Computed values

[r2SCAN+U] PaCo2Rb2O6 [#8]: μ0M = 0.060 T
[r2SCAN] Pd2IrNb2 [#71]: nearest-neighbour bond length d(Nb–Pd) = 2.77 Å, nearest-neighbour bond length d(Nb–Ir) = 2.82 Å
[r2SCAN] Zn8Zr3Y [#156]: principal EFG component Vzz at the Y site = 0.90 ×10²¹ V/m², ηQ(Y) = 0.00
[r2SCAN] TiCuBi2O6 [#14]: ΔEf = -1.74 eV atom⁻¹
[r2SCAN+rVV10] TaNaCl6 [#14]: mean Bader effective charge QB of Na = 0.89 e, mean Bader effective charge QB of Ta = 2.61 e, mean Bader effective charge QB of Cl = -0.58 e
[r2SCAN] BaMgMnS3 [Cmcm]: mean Bader effective charge QB of Ba = 1.50 e, mean Bader effective charge QB of Mg = 1.71 e, mean Bader effective charge QB of Mn = 1.12 e, mean Bader effective charge QB of S = -1.44 e
[r2SCAN+rVV10] C11H21N2O5P [#4]: energy separation ΔE to the next valence band = 0.00 eV
[r2SCAN] InZnCuPd [#216]: number of electrons in occupied 5s states per In atom = 1.3, centre of gravity of the occupied In 5s states with respect to the Fermi energy = -6.68 eV, number of electrons in occupied 5p states per In atom = 2.8, centre of gravity of the occupied In 5p states with respect to the Fermi energy = -3.64 eV
[r2SCAN shifted to the HSE06 gap] Li3NdEr2Se6 [C2/m]: refractive index in the long-wavelength limit = 2.47, high-frequency relative permittivity = 6.11, refractive index at 589 nm = 2.65, birefringence in the long-wavelength limit = 0.112, Δn at 589 nm = 0.153, absorption threshold for vertical transitions at α = 1 μm⁻¹ = 3.42 eV
[r2SCAN] CuPdSrSb2 [#129]: average atomic basin volume of strontium from Bader analysis = 19.5 Å3, average atomic basin volume of palladium from Bader analysis = 21.9 Å3, average atomic basin volume of copper from Bader analysis = 16.9 Å3, average atomic basin volume of antimony from Bader analysis = 28.2 Å3
[r2SCAN+U] NiFr6Si2O8 [#2]: hole mass along an axis tilted 15° from [1−1−1] = 16 m_0, hole mass along an axis tilted 12° from [110] = 39 m_0
[r2SCAN] Zr5Ag [P4/mmm]: optical absorption per unit volume of a small spherical particle in water between 400 and 700 nm = 16 μm²/μm³, optical absorption per unit volume of a small spherical particle in water between 700 and 1350 nm = 4.2 μm²/μm³
[r2SCAN+rVV10] BaSiTe3 [#2]: bulk modulus = 19 GPa
[r2SCAN+rVV10] Au2Sr6NS [#14]: absolute value of eQV_zz/h at the sulfur nucleus = 1.18 MHz, highest S NQR frequency = 0.600 MHz
[r2SCAN] BiGa2Au3 [#59]: density of states at the Fermi level with spin-orbit coupling = 0.31 per eV per atom
[r2SCAN] GaLaSi [#194]: volume = 22.5 Å³ per atom